First-principles data

Compound & System & Functional & Remark & Final-state relaxation term in BE(Zn 2p3/2) − BE(substrate Zn 2p3/2) [eV] \\
\hline
hydroxylated (0001) surface of wurtzite ZnO with 5.6 bridging OH groups per nm² & surface Zn atom (bonded to 3 O, and to O of the adsorbate; 1.4 Å below the adsorbate-free surface's top heavy atom) beside the adsorbed product of the step O-H* + MoO2Cl2 → O-MoO2Cl* + HCl, at a coverage of 0.92/nm² & r2SCAN ΔSCF on r2SCAN+rVV10 geometries & its lab check passed, but had no case like this; the slab has an unscreened polarization field; the product may have lower forms & 0.02 \\